Computed values

Silver at the hafnium position (AgHf) in m-hafnium oxide (net spin 1 μB at charge 0 and 0 μB at charge -1) was studied in HSE06 hybrid DFT (remark: one charge is never the lowest (negative U); from an extrapolated curve; such barriers missed their lab check, and real ones can be far lower), where its classical barrier to electron trapping by the defect in charge state 0, from configuration-coordinate curves equals 2.09 eV and its nonradiative electron capture barrier in the Marcus approximation, charge state 0 before capture equals 1.98 eV.